We ran PBEsol+DMFT on wurtz-stannite Cu$_{2}$FeSiSe$_{4}$ (remark: not the ground state) and found that its largest lasting moment of a d shell in the paramagnet is 3.781 μB and its largest instantaneous moment of a d shell is 3.824 μB.
We ran PBEsol+DMFT on tetragonal CrRuFe$_{2}$ [P4/mmm] and found that its largest lasting moment of a d shell in the paramagnet is 0.687 μB, its largest instantaneous moment of a d shell is 2.061 μB and its mass enhancement of the quasiparticles is 1.764.
When cubic Fe$_{3}$Cu [Fm$\bar{3}$m] is calculated with PBEsol+DMFT, the largest lasting moment of a d shell in the paramagnet is 2.002 μB and the largest instantaneous moment of a d shell is 2.439 μB.
When hexagonal CrGa$_{2}$ [P6/mmm] is calculated with PBEsol+DMFT, the largest lasting moment of a d shell in the paramagnet is 3.107 μB and the largest instantaneous moment of a d shell is 3.474 μB.
When cubic Na2LaRuO6 [Fm-3m, No. 225] is calculated with PBEsol+DMFT, the largest lasting moment of a d shell in the paramagnet is 0.456 μB, the largest instantaneous moment of a d shell is 1.754 μB and the mass enhancement of the quasiparticles is 1.248.
We ran PBEsol+DMFT on trigonal CsCrSO$_{6}$ [P312] (using the CsMoSO$_{6}$ cell parameters) and found that its largest lasting moment of a d shell in the paramagnet is 1.142 μB, its largest instantaneous moment of a d shell is 1.903 μB and its mass enhancement of the quasiparticles is 3.430.
We ran PBEsol+DMFT on orthorhombic CoNiCu$_{3}$ [Imm2] and found that its largest lasting moment of a d shell in the paramagnet is 1.248 μB, its largest instantaneous moment of a d shell is 1.692 μB and its mass enhancement of the quasiparticles is 3.527.
We ran PBEsol+DMFT on tetragonal GdMnSi [P4/nmm] (biaxially strained by -0.5% in the (100) plane) and found that its largest lasting moment of a d shell in the paramagnet is 1.922 μB and its largest instantaneous moment of a d shell is 2.614 μB.
We ran PBEsol+DMFT on orthorhombic FeSc$_{2}$Si$_{2}$ [Immm] and found that its largest lasting moment of a d shell in the paramagnet is 0.323 μB, its largest instantaneous moment of a d shell is 1.784 μB and its mass enhancement of the quasiparticles is 1.198.
We ran PBEsol+DMFT on tetragonal lanthanum chromate(V) [I4$_{1}$/a] (using the LaMoO$_{4}$ cell parameters) and found that its largest lasting moment of a d shell in the paramagnet is 0.954 μB, its largest instantaneous moment of a d shell is 1.807 μB and its mass enhancement of the quasiparticles is 2.141.
We ran PBEsol+DMFT on tetragonal ZrNiGe [P4/nmm] (5 GPa) and found that its largest lasting moment of a d shell in the paramagnet is 0.113 μB, its largest instantaneous moment of a d shell is 1.003 μB and its mass enhancement of the quasiparticles is 1.294.
We ran PBEsol+DMFT on rhombohedral MgTi$_{3}$Co$_{4}$ [R$\bar{3}$m] and found that its largest lasting moment of a d shell in the paramagnet is 0.430 μB, its largest instantaneous moment of a d shell is 1.628 μB and its mass enhancement of the quasiparticles is 1.643.
We ran PBEsol+DMFT on tetragonal VMo$_{8}$ [I4/mmm] and found that its largest lasting moment of a d shell in the paramagnet is 0.111 μB, its largest instantaneous moment of a d shell is 1.818 μB and its mass enhancement of the quasiparticles is 1.119.
We ran PBEsol+DMFT on trigonal Mn$_{2}$Pd$_{3}$Ge [P$\bar{3}$m1] (6 GPa) and found that its largest lasting moment of a d shell in the paramagnet is 3.925 μB and its largest instantaneous moment of a d shell is 4.010 μB.
We ran PBEsol+DMFT on cubic ErNiSb [F$\bar{4}$3m] (using the ErNiBi cell parameters) and found that its largest lasting moment of a d shell in the paramagnet is 0.006 μB and its largest instantaneous moment of a d shell is 0.954 μB.
When tetragonal MnPd$_{8}$ [I4/mmm] (biaxially strained by -1% in the (110) plane) is calculated with PBEsol+DMFT, the largest lasting moment of a d shell in the paramagnet is 4.168 μB and the largest instantaneous moment of a d shell is 4.239 μB.
We ran PBEsol+DMFT on Ir2Ni12CuAg [Cmmm] and found that its largest lasting moment of a d shell in the paramagnet is 0.310 μB, its largest instantaneous moment of a d shell is 1.046 μB and its mass enhancement of the quasiparticles is 1.900.
We ran PBEsol+DMFT on monoclinic copper trifluoride [C2/m] (+4.5% [010]/[001] shear strain) and found that its largest lasting moment of a d shell in the paramagnet is 1.799 μB and its largest instantaneous moment of a d shell is 1.846 μB.
When tetragonal Fe$_{2}$Pd$_{9}$Bi [P4/mmm] is calculated with PBEsol+DMFT, the largest lasting moment of a d shell in the paramagnet is 3.055 μB and the largest instantaneous moment of a d shell is 3.153 μB.
When monoclinic Pd$_{4}$PtTe [C2/m] is calculated with PBEsol+DMFT, the largest lasting moment of a d shell in the paramagnet is 0.040 μB, the largest instantaneous moment of a d shell is 0.685 μB and the mass enhancement of the quasiparticles is 1.050.
When tetragonal ordered Ba$_{0.5}$Sr$_{0.5}$Co$_{2}$P$_{4}$ [P4/mmm] (3 GPa) is calculated with PBEsol+DMFT, the largest lasting moment of a d shell in the paramagnet is 0.170 μB, the largest instantaneous moment of a d shell is 1.345 μB and the mass enhancement of the quasiparticles is 1.257.
When YCu7O12 [Im-3] is calculated with PBEsol+DMFT, the largest lasting moment of a d shell in the paramagnet is 0.161 μB, the largest instantaneous moment of a d shell is 0.990 μB and the mass enhancement of the quasiparticles is 1.367.
When monoclinic Nb$_{2}$Co$_{7}$ [C2/m] (biaxially strained by -0.8% in the (100) plane) is calculated with PBEsol+DMFT, the largest lasting moment of a d shell in the paramagnet is 0.394 μB, the largest instantaneous moment of a d shell is 1.747 μB and the mass enhancement of the quasiparticles is 1.579.
When trigonal Co$_{2}$Al$_{3}$ [P$\bar{3}$m1] (biaxially strained by -2% in the (11$\bar{2}$0) plane) is calculated with PBEsol+DMFT, the largest lasting moment of a d shell in the paramagnet is 0.156 μB, the largest instantaneous moment of a d shell is 1.320 μB and the mass enhancement of the quasiparticles is 1.308.